reaction HfCpCl3* + SiI3* → HfCpCl2* + SiClI3* on Si-terminated HfSi(210) (axes b < c < a) by rev-vdW-DF2 (remark: the barrier may be too low, as DFT didn't follow the whole path) => Hf-Cl separation at the saddle point for the dissociating bond 3.31 Å, chlorine-silicon distance in the activated complex (bond being formed) 2.63 Å, ν_imag of the transition state (magnitude, slab frozen) 50 cm^-1, transition-state net Bader charge of the adsorbate -0.99 e, change in forward activation energy on including zero-point energy -0.03 eV